We ran r2SCAN+rVV10//rev-vdW-DF2 on CH₃OH* → CH₂OH* + H* on Rh(211) precovered with 5.6 Cl/nm² (slab area 1.07 × 10⁻¹⁴ cm² per cell) (remark: not checked against measurements; the slab's lower magnetic state isn't used) and found that its reaction energy relative to isolated adsorbed species, without coadsorbate interactions is 0.19 eV. When *SiH₄ + *F → *SiH₃ + *HF on tetragonal MoSi₂(112), Si-terminated, with 16.9 F/nm² preadsorbed (slab area 1.24 × 10⁻¹⁴ cm² per cell) is calculated with RPBE//rev-vdW-DF2 (remark: not checked against measurements; the surface itself rearranges; the layer rearranges into a higher form than its reference, and a lower one may exist; the layer has a lower arrangement that the search missed; may include a further rebuilding of the surface), the reaction energy relative to isolated adsorbed species, without coadsorbate interactions is 1.20 eV. When CH₃I_ads → CH₃_ads + I_ads on aluminum-terminated NiAl(100) is calculated with r2SCAN+rVV10//rev-vdW-DF2 (remark: not checked against measurements), the reaction energy relative to isolated adsorbed species, without coadsorbate interactions is -2.62 eV. When the elementary step cyclo[CH(CH₃)CH₂CH₂CH₂CH₂]* → cyclo[C(CH₃)CH₂CH₂CH₂CH₂]* + H* on ZrSi₂(021) with Si termination (lattice setting c < a < b) is calculated with optB88-vdW//rev-vdW-DF2 (remark: not checked against measurements), the reaction energy relative to isolated adsorbed species, without coadsorbate interactions is -0.37 eV.